Computed values

crystal, space group, method, result
Sc(HPO4)(H2PO4)·H2O, P21/c, r²SCAN, "electrons per atom (filled shells, O 2p) 5.0; band centre from the valence band top (filled shells, O 2p) -3.02 eV"
BaZnIn, P63/mmc, r²SCAN, "electrons per atom (filled shells, Ba 5p) 6.0; band centre from the Fermi level (filled shells, Ba 5p) -13.89 eV; electrons per atom (filled shells, Zn 3d) 10; band centre from the Fermi level (filled shells, Zn 3d) -7.32 eV; electrons per atom (filled shells, In 5s) 1.6; band centre from the Fermi level (filled shells, In 5s) -5.22 eV"
Ag6Zn6Ga, P6/mmm, r²SCAN, "electrons per atom (filled shells, Ga 4p) 2.6; band centre from the Fermi level (filled shells, Ga 4p) -3.09 eV"
Ra2Mn2OSe2F2, I4/mmm, r²SCAN, "electrons per atom (filled shells, F 2p) 5.8; band centre from the valence band top (filled shells, F 2p) -5.37 eV"